First-principles data

compound, space group, system, method, remark, ballistic conductance per width [G₀/nm], ballistic conductance per cross-sectional area [×10¹⁵ S/m²], ratio to the bulk's ballistic conductance per area, ratio to the bulk's conductivity (at the same constant relaxation time), share of the ballistic conductance in the majority spin channel [%]
Co, "P6_3/mmc, No. 194", "freestanding 1.39-nm-thick (0001)-oriented thin film, 7-atomic-layer film with current flowing along [1-100] at 300 K", PBEsol, not checked against measurements, 20.7, 1.16, 1.06, 1.09, 42